At the r2SCAN+rVV10 level, rhombohedral BiInSe2 (bismuth indium selenide) in R-3m, #166 shows a resistivity times mean free path along worst axis of 450 ×10⁻¹⁶ Ω m².

At the DFT (r2SCAN) level, orthorhombic Zr5Co2Au2 intermetallic in Cmce, #64 shows a resistivity times mean free path along worst axis of 36.1 ×10⁻¹⁶ Ω m².

At the DFT (r2SCAN) level, tetragonal CePt3Si (cerium platinum silicide) in P4mm, #99 shows a resistivity times mean free path along worst axis of 19.3 ×10⁻¹⁶ Ω m².

At the DFT (r2SCAN) level, orthorhombic Hf5Rh6Pd intermetallic in Immm, #71 shows a resistivity times mean free path along worst axis of 25.9 ×10⁻¹⁶ Ω m².

At the DFT (r2SCAN) level, tetragonal Ca2PdAg intermetallic in P4/mmm, #123 shows a resistivity times mean free path along worst axis of 15.2 ×10⁻¹⁶ Ω m².

According to DFT (r2SCAN), monoclinic Cr3FeAs4 (chromium iron arsenide) in P2/m, #10 has a resistivity times mean free path along worst axis of 34.0 ×10⁻¹⁶ Ω m² and a spin polarisation of current of 54 %.

According to DFT (r2SCAN), tetragonal Sc4Co3Cu intermetallic in P4/mmm, #123 has a resistivity times mean free path along worst axis of 18.6 ×10⁻¹⁶ Ω m² and a spin polarisation of current of 61 %.

At the DFT (r2SCAN) level, tetragonal MgRh4Zn2Si (magnesium rhodium zinc silicide) in P4/mmm, #123 shows a resistivity times mean free path along worst axis of 14.6 ×10⁻¹⁶ Ω m².

At the DFT (r2SCAN) level, Y2Mg3Pd4 in P-3m1 shows a resistivity times mean free path along worst axis of 14.7 ×10⁻¹⁶ Ω m².

At the DFT (r2SCAN) level, Ca2ZnIn3 in Pmm2 shows a resistivity times mean free path along worst axis of 27.3 ×10⁻¹⁶ Ω m².

At the DFT (r2SCAN) level, monoclinic Pd2Ni2TiHf2As4 in Pm, #6 shows a resistivity times mean free path along worst axis of 132 ×10⁻¹⁶ Ω m².

At the r2SCAN+rVV10 level, monoclinic TiV2Se6 (titanium vanadium selenide) in C2/m, #12 shows a resistivity times mean free path along worst axis of 909 ×10⁻¹⁶ Ω m² and a spin polarisation of current of -37 %.

According to DFT (r2SCAN), Ni8P2S in C2/m has a resistivity times mean free path along worst axis of 17.1 ×10⁻¹⁶ Ω m².

According to DFT (r2SCAN), orthorhombic Cr2NiPd6 intermetallic in Fmmm, #69 has a resistivity times mean free path along worst axis of 17.1 ×10⁻¹⁶ Ω m².

At the DFT (r2SCAN) level, hexagonal CaAg3 intermetallic in P6_3/mmc, #194 shows a resistivity times mean free path along worst axis of 13.1 ×10⁻¹⁶ Ω m².

At the DFT (r2SCAN) level, tetragonal CuNiS2 (copper nickel sulfide) in I-42d, #122 shows a resistivity times mean free path along worst axis of 34.0 ×10⁻¹⁶ Ω m².

According to DFT (r2SCAN), orthorhombic Ca3Ir intermetallic in Pnma, #62 has a resistivity times mean free path along worst axis of 37.6 ×10⁻¹⁶ Ω m².

At the DFT (r2SCAN) level, orthorhombic CuAgIn intermetallic in Pnma, #62 shows a resistivity times mean free path along worst axis of 14.3 ×10⁻¹⁶ Ω m².

According to DFT (r2SCAN), Nb5Si2P in I4/mcm has a resistivity times mean free path along worst axis of 12.5 ×10⁻¹⁶ Ω m².

According to DFT (r2SCAN), SrLa5Sn3 in P63/mcm has a resistivity times mean free path along worst axis of 63.9 ×10⁻¹⁶ Ω m² and a spin polarisation of current of -19 %.

According to DFT (r2SCAN), orthorhombic Cr6RuIr5 intermetallic in Immm, #71 has a resistivity times mean free path along worst axis of 9.19 ×10⁻¹⁶ Ω m².

According to DFT (r2SCAN), orthorhombic Mg6AgGa5 intermetallic in Cmmm, #65 has a resistivity times mean free path along worst axis of 11.0 ×10⁻¹⁶ Ω m².

At the DFT (r2SCAN) level, hexagonal SrFe6Ge6 (strontium iron germanide) in P6/mmm, #191 shows a resistivity times mean free path along worst axis of 49.5 ×10⁻¹⁶ Ω m².

At the DFT (r2SCAN) level, tetragonal Mg5Hf3 intermetallic in P4/mmm, #123 shows a resistivity times mean free path along worst axis of 19.5 ×10⁻¹⁶ Ω m².